Calculated properties

| Compound | Space group | System | Method | Electron affinity χ [eV] |
|---|---|---|---|---|
| SnZrS4 | #74 | (110) face, 5.1-Å-thick slab | HSE06@PBE | 4.65 |
| Ga2In3AsSb4 | #160 | (11-20) face, 6.8-Å-thick slab | GGA-PBE | 4.35 |
| BiCaS2F | #129 | sheet, 2L | PBE+D3(BJ) | 4.39 |
| Ge2SiC | #156 | (11-20) face, 3.5-Å-thick slab | DFT-LDA | 4.44 |